Calculated properties

| formula | symmetry | case | experimental value | theory | remark | result |
|---|---|---|---|---|---|---|
| ordered Hg₀.₂Cd₀.₈S | I4̄, No. 82 | - | Hg0.2Cd0.8S (phase not stated): density 5.492 g/cm³ (orthorhombic, X-ray density from lattice parameters) | HSE06 | - | crystallographic density D_x 5.247 g/cc; mean distance to the closest neighbouring atom 2.551 Å; cell length a 9.327 Å; c-axis length 5.897 Å; ⟨d_NN⟩ (Cd site, 4-fold coordination) 2.551 Å |
| H₄NiO₂F₂ | C2/m, No. 12 | - | - | rev-vdW-DF2 | - | magnetic moment 0.22 μ_B/atom |
| Al₂Ru₇ | P3̄m1, No. 164 | - | - | PBEsol+DMFT | - | maximum dynamically screened moment of a d shell in the paramagnetic state 0.902 μ_B; maximum equal-time d-shell moment 1.761 μ_B; QP mass enhancement 1.684 |
| Pd₅VTe | P4/mmm, No. 123 | +0.75% uniaxial deformation along [001] | - | GGA-PBEsol | - | cell length a 3.869 Å; c-axis length 7.681 Å; crystallographic density D_x 10.27 g/cc; mean distance to the closest neighbouring atom 2.722 Å; minimum distance from V to its nearest neighbors 2.721 Å; d_max from V to its first coordination shell 2.736 Å |
| CuMgCl₃ | R3̄, No. 148 | - | - | r²SCAN | doubtful: it relaxed to a cell whose proportions differ from the given one's by over 8% | formation energy per atom -1.51 eV/atom |
| Cu₄Au₃Si | P4/mmm, No. 123 | at p = 6 GPa | - | r²SCAN | - | DOS within ~0.2 eV of E_F 0.276 states/eV per atom |
| Al₈NbTi₃ | Cm, No. 8 | +1% uniaxial deformation along [010] | - | r²SCAN | - | DOS within ~0.4 eV of E_F 0.405 states/eV per atom; energy difference ΔE with respect to the unstrained lattice 0.761 meV per atom; applied uniaxial stress (σ > 0 for tension) 1.727 GPa |
| Pt₂SnTiS₈ | C2/m, No. 12 | - | - | GGA-PBEsol | - | average volume per atom 20.4 A^3/atom |
| AlTi₄C₂O | P6̄m2, No. 187 | - | - | MACE-MPA-0 (machine-learned potential) | without LO-TO splitting | top zone-centre optical mode 540 cm-1 |
| copper(I) dicyanamide | Cmcm, No. 63 | [001], [100] shear strain component = +3.6% | - | PBEsol+D3(BJ) | - | electron band mass 0.33 m0 |
| Zn₂Mg₂PbSeTe₄ | Cm, No. 8 | - | - | GGA-PBEsol | - | electron band mass 0.22 m0 |
| Ag₂KCs₃As₂ | Pm, No. 6 | - | - | rMGGAC | - | electron band mass 0.48 m0 |
| Al₂PtCo₃Rh₂ | Pmmm, No. 47 | - | - | HSE06 | - | DOS within ~0.2 eV of E_F 0.273 states/eV per atom; spin polarization around the Fermi energy -29.46 %; maximum local spin moment 2.162 μ_B |
| Bi₃La₆PSe₂ | C2/m, No. 12 | - | - | MACE-MPA-0 (machine-learned potential) | - | average volume per atom 32.2 A^3/atom |
| AlCoRuMo | Pmmm, No. 47 | - | - | HSE06 | - | calculated bandgap 0.00 eV |
| VBaNaF₆ | P312, No. 149 | (0001) biaxial strain, ε = +1% | - | SevenNet-l3i5 (machine-learned potential) | - | energy difference ΔE with respect to the unstrained lattice 0.590 meV per atom; average in-plane stress (tensile positive) 0.553 GPa |
| Ga₂AlAg₃S₆ | P31c, No. 159 | +1.6% uniaxial deformation along [112̄0] | - | r²SCAN | doubtful: the result may have an error that comes from the set-up or the analysis | electron band mass 0.40 m0 |
| Hg₃GeO₄ | P1, No. 1 | (100) biaxial strain, ε = -1.5% | - | HSE06+D3(BJ) | - | calculated bandgap 2.67 eV |
| PdCuBiSeS | Cmc21 | - | - | r²SCAN | - | DOS within ~0.2 eV of E_F 0.556 states/eV per atom |
| Rh3Pd5 | I-4m2 | - | - | PET-OMAD-S (machine-learned potential) | without LO-TO splitting | top zone-centre optical mode 234 cm-1 |
| GaCo₂La₂ | R3̄m, No. 166 | - | - | GGA-PBEsol | - | DOS within ~0.2 eV of E_F 1.275 states/eV per atom; elastic stiffness c11 51.21 GPa; elastic stiffness c12 17.24 GPa; elastic stiffness c13 5.82 GPa; elastic stiffness c33 24.74 GPa; elastic stiffness c44 -9.06 GPa |
| Cr₃WNb₄N₄ | Amm2, No. 38 | +0.5% uniaxial deformation along [100] | - | MACE-MPA-0 (machine-learned potential) | - | average volume per atom 11.6 A^3/atom |
| MgAgAlTe3 | Cm | - | - | M05-2X | - | calculated E_g^dir 4.036 eV |
| Y2H2FBr3 | P3m1 | - | - | HSE06+D3 | - | average volume per atom 19.8 A^3/atom |
| MoLiNa₂O₃F₃ | R3, No. 146 | - | - | mBJ | - | calculated E_g^dir 5.065 eV |
| CsHAs₂MoO₉ | P2₁/c, No. 14 | - | - | WC | - | calculated E_g^dir 3.167 eV |
| RhTaBaO₆ | P312, No. 149 | - | - | SCAN+rVV10 | - | maximum local spin moment 1.057 μ_B |
| BiIrSe | P2₁3, No. 198 | -1.6% uniaxial deformation along [111] | - | r²SCAN | - | calculated E_g^dir 1.210 eV |
| In₄Ca₃O₉ | R32, No. 155 | - | - | SevenNet-l3i5 (machine-learned potential) | - | formation energy per atom -2.02 eV/atom |
| AlAgMgSe₃ | Cm, No. 8 | -3% uniaxial deformation along [010] | - | MS0 | - | harmonic average of the effective mass of holes over crystal directions 0.919 m0 |
| UCu2Si2 | P4/nmm | +2% biaxial strain in the (100) plane | - | SevenNet-l3i5 (machine-learned potential) | - | energy difference ΔE with respect to the unstrained lattice 6.993 meV per atom; average in-plane stress (tensile positive) 3.516 GPa |
| C₇H₄BrNSe | P2₁, No. 4 | - | - | rVV10 | - | formation energy per atom 0.05 eV/atom |